DFT results

At the rev-vdW-DF2 level, HI on O-precovered Ir(111) (quarter monolayer, fcc hollows, 2×2 periodicity) (coverage 0.98 per nm², intact) (remark: at best metastable, as a reacted form is lower in r2SCAN+rVV10) shows a shortest interfacial I-Ir bond, adsorbate I to substrate Ir of 2.71 Å.